Relaxed structures from a DFT study of W substituting for Si at the (101) twin boundary in MnP-type NiSi

They can include metastable forms and reference structures, such as a clean host or a free molecule. Learned potentials proposed many of the starting structures, and made any amorphous part.

A slab (Ni112Si111W), relaxed in r2SCAN with the first 40 atoms held:
224
Lattice="6.6893 7.5588 0 -6.6893 7.5588 0 0 0 38.27" pbc="T T F"
Ni -0.835 4.032 16.086
Ni -0.835 11.591 16.086
Ni 2.51 3.987 16.232
Si -2.513 5.596 16.167
Si 0.843 5.596 16.166
Si 4.176 5.596 16.167
Ni 2.51 11.546 16.232
Si 0.843 13.155 16.166
Ni -5.717 7.916 16.297
Ni -2.641 7.917 16.297
Ni 0.972 7.916 16.297
Ni 4.048 7.916 16.297
Ni -2.233 2.606 17.647
Ni 0.563 2.605 17.648
Ni -2.233 10.165 17.647
Ni 0.563 10.163 17.648
Si -0.835 8.24 17.679
Si 5.854 8.24 17.679
Si -4.179 8.942 17.774
Si 2.51 8.942 17.774
Si -4.178 5.164 18.203
Si 2.511 5.164 18.203
Si -0.835 4.461 18.295
Ni -2.232 6.383 18.331
Ni 0.562 6.382 18.329
Ni 4.457 6.383 18.331
Si -0.835 12.02 18.295
Ni 0.562 13.941 18.329
Ni -2.638 4.144 19.686
Ni 0.971 4.143 19.681
Ni -2.638 11.704 19.686
Ni 0.971 11.702 19.681
Si 0.845 1.825 19.814
Ni -4.18 7.777 19.752
Ni 2.509 7.777 19.752
Si -2.514 9.383 19.81
Si 0.845 9.383 19.814
Si 4.175 9.383 19.81
Ni -0.833 7.823 19.89
Ni 5.856 7.823 19.89
Ni -0.965 3.346 6.449
Si -3.974 5.589 6.489
Si -1.045 5.59 6.49
Si 2.189 5.955 6.52
Ni 4.182 7.242 6.528
Ni -5.427 7.341 6.527
Ni 0.413 7.341 6.523
Ni 2.633 10.904 6.453
Si -0.514 13.513 6.521
Ni 2.602 3.735 6.58
Ni -2.511 7.321 6.556
Ni -0.923 11.292 6.575
Si -0.737 1.115 7.042
Si 2.406 8.67 7.044
Si -3.998 9.047 6.985
Si -1.018 9.045 6.981
Si 0.792 3.13 7.766
Si 0.878 10.689 7.772
Si -2.508 3.006 7.938
Si -2.503 10.778 7.986
W 4.179 5.844 8.346
Si 0.636 6.389 8.525
Si 1.03 13.946 8.528
Si -2.508 6.265 8.56
Ni -0.826 4.664 8.738
Ni 2.497 12.224 8.739
Ni 2.1 4.763 8.766
Ni 4.182 8.359 8.772
Ni -5.746 8.603 8.752
Ni -2.503 8.602 8.836
Ni 0.72 8.603 8.755
Ni -0.436 12.318 8.77
Ni 2.437 6.895 10.11
Ni 5.922 6.892 10.117
Ni -2.508 3.153 10.172
Ni 0.759 3.17 10.18
Ni -4.113 6.958 10.173
Ni -0.903 6.956 10.181
Ni 0.909 10.729 10.185
Ni -2.506 10.881 10.214
Si -0.841 1.558 10.281
Si 2.512 9.123 10.269
Si -4.171 9.242 10.343
Si -0.846 9.234 10.361
Si -4.158 4.721 10.981
Si -0.857 4.715 10.986
Si 2.455 4.729 10.976
Si -0.779 12.283 10.986
Si 4.183 6.639 11.594
Si -5.818 6.647 11.715
Si 0.799 6.647 11.715
Si -2.507 6.622 11.761
Si 0.812 2.168 12.28
Si 0.86 9.724 12.284
Si 4.184 9.707 12.285
Si -2.506 9.772 12.307
Ni 2.515 8.131 12.434
Ni 5.853 8.133 12.476
Ni -4.167 8.182 12.457
Ni -0.849 8.177 12.499
Ni -2.513 12.022 12.523
Ni -2.513 4.414 12.562
Ni 0.819 4.428 12.554
Ni 0.871 11.986 12.556
Ni -0.844 2.779 13.847
Ni 2.496 2.834 13.856
Ni 4.186 6.633 13.929
Ni -0.823 10.355 13.852
Ni 2.517 10.373 13.854
Ni -5.854 6.648 13.982
Ni 0.825 6.648 13.98
Ni -2.505 6.65 14.002
Si -0.838 5.077 14.118
Si -0.834 12.64 14.105
Si -4.18 5.071 14.18
Si 2.508 5.082 14.165
Si -4.181 8.193 14.682
Si 2.517 8.168 14.665
Si 5.845 8.136 14.788
Si -0.835 8.153 14.809
Si 0.826 2.52 15.406
Si -2.506 10.088 15.402
Si 0.842 10.08 15.407
Si 4.183 10.074 15.409
Si -2.505 6.311 20.572
Si 0.833 6.307 20.57
Si 4.184 6.311 20.572
Si 0.833 13.866 20.57
Si -0.834 4.372 21.179
Si -0.834 11.931 21.178
Si 2.508 4.408 21.302
Si 2.508 11.967 21.303
Si -4.18 8.863 21.81
Si 2.509 8.863 21.81
Si -0.835 1.306 21.868
Si -0.836 8.865 21.868
Ni -2.504 2.869 22.01
Ni 0.832 2.871 22.004
Ni -2.504 10.428 22.01
Ni 0.832 10.429 22.004
Ni -4.184 6.613 22.124
Ni -0.834 6.577 22.129
Ni 2.506 6.613 22.123
Ni -0.834 14.136 22.128
Ni -5.846 8.218 23.444
Ni -2.513 8.217 23.439
Ni 0.843 8.218 23.444
Ni 4.177 8.217 23.439
Ni -0.829 4.377 23.49
Ni 2.505 4.377 23.531
Ni -0.828 11.936 23.49
Ni 2.505 11.937 23.532
Si -2.505 5.95 23.669
Si 0.837 5.966 23.692
Si 4.184 5.95 23.669
Si 0.837 13.525 23.692
Si -2.506 2.861 24.276
Si 0.834 2.861 24.274
Si -2.506 10.419 24.276
Si 0.834 10.42 24.274
Si -0.828 0.939 25.005
Si -4.186 8.504 25.011
Si -0.828 8.498 25.006
Si 2.504 8.504 25.011
Si -4.188 5.414 25.646
Si -0.83 5.406 25.633
Si 2.501 5.414 25.646
Si -0.83 12.964 25.632
Ni -0.837 3.151 25.838
Ni 2.509 3.154 25.844
Ni -5.855 6.988 25.839
Ni -2.508 6.994 25.759
Ni 0.834 6.988 25.839
Ni 4.181 6.994 25.758
Ni -0.837 10.71 25.838
Ni 2.509 10.713 25.844
Ni -2.505 4.741 27.178
Ni 4.184 4.741 27.178
Ni 0.836 4.795 27.214
Ni 0.837 12.353 27.214
Ni -4.194 8.473 27.277
Ni -0.821 8.473 27.276
Ni 2.496 8.473 27.277
Ni 5.869 8.473 27.276
Si 0.837 2.508 27.406
Si -2.508 10.057 27.444
Si 0.837 10.067 27.406
Si 4.181 10.057 27.444
Si -2.506 6.924 27.982
Si 4.183 6.924 27.981
Si -5.853 6.981 28.2
Si 0.837 6.981 28.2
Si -4.162 5.039 28.79
Si -0.853 5.039 28.791
Si 2.528 5.039 28.79
Si -0.853 12.597 28.791
Si -0.848 1.983 29.341
Si -4.171 9.54 29.349
Si -0.847 9.542 29.342
Si 2.518 9.54 29.348
Ni 0.837 3.505 29.449
Ni 0.837 11.064 29.449
Ni -2.509 3.543 29.618
Ni -2.509 11.102 29.618
Ni -3.93 7.232 29.694
Ni -1.085 7.233 29.694
Ni 2.76 7.232 29.693
Ni 5.604 7.233 29.694
Ni -0.412 5.07 30.996
Ni 2.09 5.072 30.994
Si -2.506 5.747 30.986
Si 4.183 5.747 30.986
Ni -0.413 12.629 30.996
Ni 2.089 12.631 30.994
Si -5.853 7.019 31.052
Si 0.837 7.019 31.052
Si -2.504 8.932 31.166
Si 4.186 8.931 31.166
Ni -0.338 1.406 31.416
Ni -4.667 8.955 31.428
Ni -0.339 8.964 31.417
Ni 2.022 8.956 31.427
Si 0.847 3.301 31.797
Si 0.845 10.86 31.797

A slab (Ni112Si111W), relaxed in r2SCAN with the first 40 atoms held:
224
Lattice="6.6893 7.5588 0 -6.6893 7.5588 0 0 0 38.27" pbc="T T F"
Ni -0.835 4.032 16.086
Ni -0.835 11.591 16.086
Ni 2.51 3.987 16.232
Si -2.513 5.596 16.167
Si 0.843 5.596 16.166
Si 4.176 5.596 16.167
Ni 2.51 11.546 16.232
Si 0.843 13.155 16.166
Ni -5.717 7.916 16.297
Ni -2.641 7.917 16.297
Ni 0.972 7.916 16.297
Ni 4.048 7.916 16.297
Ni -2.233 2.606 17.647
Ni 0.563 2.605 17.648
Ni -2.233 10.165 17.647
Ni 0.563 10.163 17.648
Si -0.835 8.24 17.679
Si 5.854 8.24 17.679
Si -4.179 8.942 17.774
Si 2.51 8.942 17.774
Si -4.178 5.164 18.203
Si 2.511 5.164 18.203
Si -0.835 4.461 18.295
Ni -2.232 6.383 18.331
Ni 0.562 6.382 18.329
Ni 4.457 6.383 18.331
Si -0.835 12.02 18.295
Ni 0.562 13.941 18.329
Ni -2.638 4.144 19.686
Ni 0.971 4.143 19.681
Ni -2.638 11.704 19.686
Ni 0.971 11.702 19.681
Si 0.845 1.825 19.814
Ni -4.18 7.777 19.752
Ni 2.509 7.777 19.752
Si -2.514 9.383 19.81
Si 0.845 9.383 19.814
Si 4.175 9.383 19.81
Ni -0.833 7.823 19.89
Ni 5.856 7.823 19.89
Ni -1.201 3.252 6.248
Ni 2.869 3.252 6.258
Si -0.584 5.408 6.496
Si 2.251 5.407 6.492
Ni -5.851 7.418 6.548
Ni -0.778 11.129 6.5
Ni 2.449 11.127 6.504
Si -4.093 5.84 6.555
Ni -2.145 7.138 6.585
Ni 3.812 7.137 6.588
Ni 0.836 7.201 6.587
Si -0.926 13.401 6.556
Si -0.707 8.897 6.975
Si 2.375 8.896 6.988
Si -3.975 8.684 7.085
Si 5.648 8.684 7.074
W 0.833 3.249 7.444
Si -2.611 3.12 7.914
Si -2.403 10.679 7.916
Si 0.833 10.73 7.935
Si 0.836 13.904 8.499
Si 0.834 6.071 8.566
Si -2.467 6.236 8.59
Si 4.143 6.237 8.592
Ni 0.832 1.077 8.714
Ni -0.913 4.613 8.794
Ni 2.584 4.614 8.792
Ni -4.216 4.772 8.757
Ni -2.357 8.499 8.777
Ni 0.824 8.475 8.782
Ni 4.044 8.501 8.776
Ni -0.801 12.33 8.759
Ni 0.836 3.209 10.101
Ni -4.18 6.954 10.132
Ni 5.853 6.951 10.138
Si -0.869 1.654 10.222
Ni -2.584 3.195 10.189
Ni -0.801 6.878 10.181
Ni 2.469 6.881 10.172
Si -4.148 9.216 10.207
Ni -2.435 10.754 10.191
Ni 0.835 10.781 10.209
Si 2.447 9.15 10.337
Si -0.78 9.145 10.359
Si -0.857 4.678 11.012
Si 2.53 4.684 11.006
Si -4.197 4.755 10.994
Si -0.817 12.307 10.999
Si -2.508 6.644 11.701
Si 0.834 6.605 11.735
Si 4.183 6.643 11.698
Si -5.855 6.665 11.701
Si 0.833 2.177 12.229
Si -2.495 9.728 12.281
Si 0.838 9.742 12.319
Si 4.172 9.729 12.278
Ni -4.181 8.179 12.422
Ni 0.842 4.408 12.549
Ni -0.827 8.138 12.504
Ni 2.504 8.138 12.459
Ni 5.852 8.174 12.463
Ni -2.535 4.43 12.557
Ni -2.492 11.988 12.556
Ni 0.844 12.01 12.565
Ni -0.835 2.787 13.836
Ni -4.183 10.381 13.842
Ni -0.84 10.349 13.857
Ni 2.512 10.386 13.863
Ni -2.503 6.645 13.976
Ni 0.831 6.635 13.987
Ni 4.183 6.645 13.974
Ni -5.859 6.652 13.976
Si -0.841 5.072 14.109
Si -0.836 12.644 14.121
Si -4.182 5.082 14.182
Si 2.513 5.069 14.172
Si -4.18 8.184 14.661
Si 2.51 8.182 14.68
Si -0.835 8.145 14.807
Si 5.854 8.148 14.782
Si 0.833 2.522 15.4
Si -2.512 10.082 15.404
Si 0.834 10.08 15.406
Si 4.188 10.081 15.404
Si -2.505 6.311 20.572
Si 0.833 6.308 20.57
Si 4.184 6.311 20.572
Si 0.833 13.867 20.57
Si -0.834 4.373 21.179
Si -0.834 11.931 21.178
Si 2.508 4.409 21.303
Si 2.508 11.968 21.302
Si -4.18 8.863 21.809
Si 2.509 8.864 21.81
Si -0.835 1.306 21.867
Si -0.835 8.865 21.867
Ni -2.504 2.87 22.01
Ni 0.832 2.871 22.005
Ni -2.504 10.429 22.01
Ni 0.832 10.43 22.005
Ni -4.183 6.614 22.123
Ni -0.834 6.578 22.129
Ni 2.506 6.614 22.123
Ni -0.834 14.137 22.129
Ni -5.846 8.22 23.444
Ni -2.513 8.218 23.439
Ni 0.844 8.22 23.444
Ni 4.177 8.218 23.439
Ni -0.829 4.379 23.49
Ni 2.505 4.379 23.532
Ni -0.828 11.938 23.49
Ni 2.505 11.938 23.532
Si -2.505 5.952 23.669
Si 0.837 5.968 23.692
Si 4.184 5.952 23.669
Si 0.837 13.527 23.692
Si -2.506 2.862 24.275
Si 0.834 2.863 24.274
Si -2.506 10.421 24.275
Si 0.834 10.422 24.274
Si -0.828 0.941 25.005
Si -4.186 8.506 25.011
Si -0.829 8.5 25.006
Si 2.504 8.506 25.011
Si -4.188 5.416 25.646
Si -0.83 5.408 25.632
Si 2.501 5.416 25.646
Si -0.83 12.967 25.632
Ni -0.837 3.153 25.838
Ni 2.509 3.157 25.844
Ni -5.855 6.99 25.839
Ni -2.508 6.997 25.758
Ni 0.834 6.99 25.839
Ni 4.182 6.997 25.758
Ni -0.837 10.712 25.838
Ni 2.509 10.715 25.844
Ni -2.505 4.743 27.178
Ni 4.184 4.743 27.178
Ni 0.836 4.797 27.214
Ni 0.837 12.356 27.215
Ni -4.194 8.476 27.277
Ni -0.821 8.476 27.276
Ni 2.496 8.475 27.277
Ni 5.869 8.475 27.276
Si 0.837 2.511 27.406
Si -2.508 10.059 27.444
Si 0.837 10.07 27.406
Si 4.181 10.059 27.444
Si -2.507 6.927 27.982
Si 4.183 6.926 27.981
Si -5.853 6.983 28.2
Si 0.837 6.984 28.2
Si -4.161 5.041 28.79
Si -0.853 5.041 28.791
Si 2.528 5.041 28.79
Si -0.853 12.6 28.791
Si -0.847 1.985 29.341
Si -4.172 9.543 29.349
Si -0.847 9.545 29.342
Si 2.519 9.543 29.348
Ni 0.837 3.508 29.449
Ni 0.837 11.066 29.45
Ni -2.509 3.546 29.618
Ni -2.509 11.105 29.618
Ni -3.93 7.234 29.694
Ni -1.085 7.236 29.694
Ni 2.76 7.234 29.693
Ni 5.604 7.236 29.694
Ni -0.412 5.073 30.996
Ni 2.09 5.075 30.994
Si -2.506 5.749 30.986
Si 4.183 5.75 30.986
Ni -0.413 12.632 30.996
Ni 2.089 12.634 30.994
Si -5.853 7.021 31.051
Si 0.837 7.021 31.051
Si -2.504 8.934 31.166
Si 4.185 8.933 31.166
Ni -0.339 1.408 31.417
Ni -4.668 8.958 31.428
Ni -0.339 8.966 31.418
Ni 2.021 8.959 31.427
Si 0.846 3.304 31.797
Si 0.844 10.863 31.797

A slab (Ni112Si111W), relaxed in r2SCAN with the first 40 atoms held:
224
Lattice="6.6893 7.5588 0 -6.6893 7.5588 0 0 0 38.27" pbc="T T F"
Ni -0.835 4.032 16.086
Ni -0.835 11.591 16.086
Ni 2.51 3.987 16.232
Si -2.513 5.596 16.167
Si 0.843 5.596 16.166
Si 4.176 5.596 16.167
Ni 2.51 11.546 16.232
Si 0.843 13.155 16.166
Ni -5.717 7.916 16.297
Ni -2.641 7.917 16.297
Ni 0.972 7.916 16.297
Ni 4.048 7.916 16.297
Ni -2.233 2.606 17.647
Ni 0.563 2.605 17.648
Ni -2.233 10.165 17.647
Ni 0.563 10.163 17.648
Si -0.835 8.24 17.679
Si 5.854 8.24 17.679
Si -4.179 8.942 17.774
Si 2.51 8.942 17.774
Si -4.178 5.164 18.203
Si 2.511 5.164 18.203
Si -0.835 4.461 18.295
Ni -2.232 6.383 18.331
Ni 0.562 6.382 18.329
Ni 4.457 6.383 18.331
Si -0.835 12.02 18.295
Ni 0.562 13.941 18.329
Ni -2.638 4.144 19.686
Ni 0.971 4.143 19.681
Ni -2.638 11.704 19.686
Ni 0.971 11.702 19.681
Si 0.845 1.825 19.814
Ni -4.18 7.777 19.752
Ni 2.509 7.777 19.752
Si -2.514 9.383 19.81
Si 0.845 9.383 19.814
Si 4.175 9.383 19.81
Ni -0.833 7.823 19.89
Ni 5.856 7.823 19.89
Ni -0.836 3.482 6.493
Ni 2.509 3.48 6.496
Si -4.179 5.721 6.548
Si 2.51 5.721 6.548
Ni -5.848 7.279 6.548
Ni -2.511 7.279 6.548
Ni 0.841 7.279 6.548
Ni 4.179 7.279 6.549
Ni -0.835 11.041 6.493
Ni 2.509 11.039 6.496
Si -0.835 5.724 6.55
Si -0.835 13.283 6.55
Si -0.836 1.273 7.085
Si -4.18 8.832 7.094
Si -0.836 8.832 7.085
Si 2.509 8.832 7.094
Si -2.506 3.148 7.88
Si 0.835 3.147 7.88
Si -2.506 10.707 7.88
Si 0.835 10.706 7.88
Si -2.506 6.268 8.539
Si 0.837 6.268 8.538
Si 4.183 6.268 8.539
Si 0.837 13.827 8.538
Ni -0.835 4.716 8.748
Ni 2.51 4.717 8.748
Ni -0.835 12.275 8.748
Ni 2.51 12.276 8.748
Ni 0.831 0.974 8.788
Ni -2.502 8.533 8.788
Ni 0.831 8.533 8.788
Ni 4.187 8.533 8.788
Ni -4.18 6.922 10.15
Ni 2.509 6.922 10.15
Ni -2.508 3.211 10.177
Ni 0.836 3.211 10.177
Ni -0.835 6.919 10.156
Ni 5.854 6.919 10.156
Ni -2.508 10.77 10.178
Ni 0.836 10.77 10.177
Si -0.837 1.619 10.32
Si -4.181 9.183 10.303
Si -0.837 9.178 10.32
Si 2.508 9.183 10.303
Si -0.834 4.713 10.988
Si 2.511 4.719 10.983
Si -0.834 12.272 10.988
Si 2.511 12.278 10.983
Si -5.854 6.638 11.704
Si -2.505 6.638 11.704
Si 0.835 6.638 11.704
Si 4.184 6.638 11.704
Si 0.837 2.176 12.282
Si -2.505 9.734 12.283
Si 0.837 9.735 12.283
Si 4.184 9.734 12.283
Ni -4.179 8.157 12.445
Ni 2.51 8.157 12.445
Ni -0.833 8.156 12.487
Ni 5.856 8.156 12.487
Ni -2.512 4.43 12.55
Ni 0.845 4.431 12.551
Ni -2.512 11.989 12.55
Ni 0.845 11.99 12.551
Ni -0.836 2.787 13.848
Ni -0.835 10.346 13.848
Ni -4.181 10.383 13.854
Ni 2.509 10.383 13.854
Ni -5.858 6.643 13.975
Ni -2.504 6.643 13.975
Ni 0.831 6.643 13.975
Ni 4.186 6.643 13.975
Si -0.836 5.077 14.112
Si -0.835 12.636 14.112
Si -4.179 5.074 14.173
Si 2.51 5.074 14.173
Si -4.179 8.181 14.673
Si 2.51 8.181 14.673
Si -0.835 8.146 14.798
Si 5.854 8.145 14.798
Si 0.834 2.522 15.406
Si -2.506 10.081 15.405
Si 0.835 10.081 15.406
Si 4.183 10.081 15.405
Si -2.504 6.31 20.572
Si 0.833 6.307 20.57
Si 4.185 6.309 20.575
Si 0.834 13.866 20.57
Si -0.835 4.371 21.18
Si -0.834 11.93 21.181
Si 2.509 4.407 21.305
Si 2.51 11.967 21.304
Si -4.179 8.863 21.807
Si 2.514 8.86 21.81
Si -0.84 1.304 21.868
Si -0.836 8.864 21.866
Ni -2.504 2.866 22.017
Ni 0.83 2.869 22
Ni -2.503 10.429 22.011
Ni 0.834 10.427 22.001
Ni -4.182 6.612 22.12
Ni -0.835 6.576 22.126
Ni 2.506 6.609 22.126
Ni -0.831 14.132 22.131
Ni -5.848 8.214 23.428
Ni -2.512 8.209 23.437
Ni 0.848 8.214 23.429
Ni 4.177 8.216 23.449
Ni -0.833 4.365 23.488
Ni 2.506 4.376 23.535
Ni -0.828 11.933 23.495
Ni 2.51 11.923 23.532
Si -2.506 5.945 23.67
Si 4.185 5.947 23.668
Si 0.827 5.96 23.694
Si 0.847 13.518 23.695
Si -2.505 2.861 24.296
Si 0.837 2.851 24.262
Si -2.506 10.42 24.281
Si 0.833 10.409 24.263
Si -4.184 8.499 24.992
Si -0.829 8.492 24.988
Si 2.499 8.489 25.019
Si 5.868 8.484 25.014
Si -0.827 5.384 25.636
Si -0.816 12.963 25.646
Si -4.191 5.391 25.651
Si 2.489 5.412 25.659
Ni 2.49 3.149 25.833
Ni -5.835 6.984 25.826
Ni -2.508 6.975 25.786
Ni 0.815 6.984 25.825
Ni 4.183 6.983 25.751
Ni -0.818 10.704 25.828
Ni -0.802 3.133 25.852
Ni 2.476 10.694 25.857
Ni -2.504 4.779 27.185
Ni 0.846 4.754 27.249
Ni -2.506 12.269 27.162
Ni 0.828 12.311 27.249
Ni -0.827 0.951 27.282
Ni -4.201 8.47 27.251
Ni -0.814 8.47 27.251
Ni 2.505 8.511 27.282
Si 4.184 10.051 27.346
Si -2.507 10.036 27.39
Si 0.83 2.504 27.495
Si 0.845 10.062 27.495
Si 4.182 6.9 27.965
Si -2.508 6.959 28.023
Si -5.787 6.977 28.151
Si 0.772 6.98 28.15
Si 2.559 5.006 28.805
Si -4.242 5.072 28.837
Si -0.771 5.075 28.834
Si -0.883 12.564 28.804
Ni -2.506 3.626 29.319
Si -4.139 9.483 29.308
Si -0.879 9.483 29.309
Ni 2.592 7.229 29.469
Ni 5.772 7.228 29.47
Si -0.845 1.937 29.566
Ni 0.913 3.468 29.604
Si 2.519 9.497 29.568
Ni -2.509 11.022 29.565
Ni 0.761 11.026 29.604
Ni -3.873 7.208 29.821
Ni -1.146 7.21 29.822
Ni 2.259 5.257 30.99
Si -2.51 5.58 31.018
Si -5.866 6.999 31.048
Si 0.847 7.004 31.044
Ni -0.588 12.81 30.989
Ni -0.381 5.029 31.1
Si 4.182 6.538 31.112
Ni 2.051 12.587 31.103
Si -2.512 8.988 31.165
Ni -4.939 9.035 31.318
Ni -0.088 9.037 31.322
W -2.511 3.016 31.49
Ni 2.798 8.378 31.607
Ni 5.566 8.381 31.606
Si 0.052 2.902 31.774
Si 1.616 10.457 31.773

A slab (Ni112Si111W), relaxed in r2SCAN with the first 40 atoms held:
224
Lattice="6.6893 7.5588 0 -6.6893 7.5588 0 0 0 38.27" pbc="T T F"
Ni -0.835 4.032 16.086
Ni -0.835 11.591 16.086
Ni 2.51 3.987 16.232
Si -2.513 5.596 16.167
Si 0.843 5.596 16.166
Si 4.176 5.596 16.167
Ni 2.51 11.546 16.232
Si 0.843 13.155 16.166
Ni -5.717 7.916 16.297
Ni -2.641 7.917 16.297
Ni 0.972 7.916 16.297
Ni 4.048 7.916 16.297
Ni -2.233 2.606 17.647
Ni 0.563 2.605 17.648
Ni -2.233 10.165 17.647
Ni 0.563 10.163 17.648
Si -0.835 8.24 17.679
Si 5.854 8.24 17.679
Si -4.179 8.942 17.774
Si 2.51 8.942 17.774
Si -4.178 5.164 18.203
Si 2.511 5.164 18.203
Si -0.835 4.461 18.295
Ni -2.232 6.383 18.331
Ni 0.562 6.382 18.329
Ni 4.457 6.383 18.331
Si -0.835 12.02 18.295
Ni 0.562 13.941 18.329
Ni -2.638 4.144 19.686
Ni 0.971 4.143 19.681
Ni -2.638 11.704 19.686
Ni 0.971 11.702 19.681
Si 0.845 1.825 19.814
Ni -4.18 7.777 19.752
Ni 2.509 7.777 19.752
Si -2.514 9.383 19.81
Si 0.845 9.383 19.814
Si 4.175 9.383 19.81
Ni -0.833 7.823 19.89
Ni 5.856 7.823 19.89
Ni -0.835 3.483 6.493
Ni 2.509 3.48 6.496
Si -4.181 5.721 6.548
Si 2.511 5.721 6.548
Ni -5.85 7.279 6.548
Ni -2.512 7.28 6.549
Ni 0.842 7.28 6.548
Ni 4.18 7.28 6.549
Ni -0.836 11.04 6.493
Ni 2.509 11.039 6.496
Si -0.835 5.726 6.551
Si -0.835 13.282 6.55
Si -0.835 1.274 7.085
Si -4.181 8.833 7.094
Si -0.836 8.831 7.086
Si 2.51 8.832 7.095
Si -2.506 3.148 7.88
Si 0.835 3.148 7.88
Si -2.506 10.707 7.88
Si 0.835 10.706 7.88
Si -2.507 6.268 8.539
Si 0.837 6.268 8.538
Si 4.184 6.268 8.539
Si 0.836 13.827 8.538
Ni -0.835 4.717 8.748
Ni 2.51 4.717 8.748
Ni -0.835 12.275 8.748
Ni 2.509 12.276 8.748
Ni 0.831 0.975 8.788
Ni -2.503 8.533 8.788
Ni 0.832 8.533 8.788
Ni 4.188 8.534 8.788
Ni -4.18 6.922 10.15
Ni 2.51 6.922 10.15
Ni -2.508 3.211 10.178
Ni 0.836 3.211 10.178
Ni -0.835 6.92 10.156
Ni 5.854 6.92 10.156
Ni -2.508 10.77 10.178
Ni 0.836 10.77 10.178
Si -0.837 1.619 10.32
Si -4.181 9.183 10.303
Si -0.837 9.178 10.319
Si 2.509 9.183 10.303
Si -0.834 4.714 10.988
Si 2.511 4.719 10.983
Si -0.834 12.272 10.988
Si 2.511 12.278 10.983
Si -5.854 6.638 11.704
Si -2.505 6.638 11.704
Si 0.836 6.638 11.704
Si 4.184 6.638 11.704
Si 0.837 2.176 12.283
Si -2.505 9.734 12.283
Si 0.837 9.735 12.283
Si 4.184 9.734 12.283
Ni -4.179 8.158 12.445
Ni 2.51 8.158 12.445
Ni -0.834 8.156 12.487
Ni 5.856 8.156 12.487
Ni -2.512 4.431 12.55
Ni 0.845 4.431 12.551
Ni -2.512 11.989 12.55
Ni 0.845 11.99 12.551
Ni -0.836 2.787 13.848
Ni -0.836 10.346 13.848
Ni -4.18 10.383 13.854
Ni 2.509 10.383 13.854
Ni -5.858 6.643 13.975
Ni -2.504 6.643 13.975
Ni 0.832 6.643 13.975
Ni 4.186 6.643 13.975
Si -0.836 5.077 14.112
Si -0.836 12.636 14.112
Si -4.18 5.074 14.173
Si 2.51 5.074 14.173
Si -4.18 8.181 14.673
Si 2.51 8.181 14.673
Si -0.835 8.146 14.798
Si 5.854 8.146 14.798
Si 0.835 2.522 15.406
Si -2.506 10.081 15.405
Si 0.834 10.081 15.406
Si 4.183 10.081 15.405
Si -2.504 6.309 20.574
Si 0.834 6.307 20.57
Si 4.185 6.31 20.572
Si 0.833 13.866 20.57
Si -0.834 4.372 21.181
Si -0.835 11.931 21.18
Si 2.51 4.409 21.304
Si 2.509 11.967 21.304
Si -4.175 8.861 21.809
Si 2.51 8.864 21.807
Si -0.836 1.306 21.866
Si -0.84 8.864 21.867
Ni -2.503 2.871 22.011
Ni 0.834 2.869 22.001
Ni -2.504 10.426 22.017
Ni 0.83 10.429 22
Ni -4.184 6.61 22.126
Ni -0.831 6.574 22.131
Ni 2.508 6.613 22.119
Ni -0.835 14.136 22.125
Ni -5.841 8.217 23.429
Ni -2.512 8.219 23.449
Ni 0.841 8.216 23.428
Ni 4.177 8.212 23.437
Ni -0.828 4.377 23.495
Ni 2.51 4.366 23.532
Ni -0.833 11.926 23.488
Ni 2.505 11.937 23.535
Si -2.504 5.949 23.668
Si 4.184 5.947 23.67
Si 0.847 5.962 23.695
Si 0.827 13.521 23.694
Si -2.506 2.864 24.281
Si 0.833 2.853 24.262
Si -2.505 10.422 24.296
Si 0.837 10.412 24.261
Si -0.829 0.936 24.987
Si -4.191 8.492 25.019
Si -0.822 8.487 25.014
Si 2.505 8.502 24.992
Si -0.816 5.407 25.645
Si -0.827 12.946 25.636
Si -4.201 5.415 25.659
Si 2.499 5.394 25.651
Ni -0.818 3.148 25.828
Ni -5.875 6.988 25.825
Ni -2.507 6.986 25.75
Ni 0.855 6.988 25.825
Ni 4.182 6.978 25.785
Ni 2.49 10.711 25.833
Ni 2.476 3.138 25.857
Ni -0.802 10.695 25.851
Ni -2.505 4.713 27.162
Ni 0.828 4.756 27.249
Ni 4.186 4.783 27.185
Ni 0.846 12.317 27.249
Ni -4.184 8.516 27.282
Ni -0.827 8.514 27.282
Ni 2.489 8.474 27.251
Ni 5.875 8.474 27.251
Si -2.505 10.055 27.346
Si 4.182 10.04 27.39
Si 0.845 2.507 27.495
Si 0.83 10.067 27.495
Si -2.507 6.903 27.964
Si 4.182 6.964 28.022
Si -5.917 6.984 28.15
Si 0.902 6.981 28.15
Si -4.13 5.01 28.805
Si -0.884 5.009 28.804
Si 2.448 5.076 28.835
Si -0.771 12.638 28.834
Si -0.879 1.928 29.309
Si 2.551 9.487 29.308
Ni -2.506 11.189 29.319
Ni -4.097 7.234 29.468
Ni -0.918 7.232 29.47
Ni -2.509 3.467 29.565
Ni 0.76 3.471 29.604
Si -4.17 9.502 29.567
Si -0.845 9.501 29.566
Ni 0.914 11.032 29.605
Ni 2.816 7.212 29.82
Ni 5.543 7.214 29.822
Ni -4.43 5.263 30.99
Ni -0.587 5.255 30.989
Si 4.18 5.584 31.018
Si -5.841 7.009 31.044
Si 0.824 7.002 31.048
Ni 2.052 5.031 31.102
Si -2.506 6.542 31.111
Ni -0.38 12.593 31.1
Si 4.177 8.992 31.165
Ni -0.089 1.483 31.322
Ni 1.749 9.039 31.317
W -2.51 10.579 31.49
Ni -3.89 8.381 31.606
Ni -1.12 8.384 31.605
Si 1.617 2.902 31.772
Si 0.052 10.465 31.773
